r2SCAN+rVV10 gives C30H28N2O4 (space group P-1) an electron m* at 2° relative to the a axis of 5.2 m0 and a conduction-band effective mass at 19° to the b direction of 24 m0.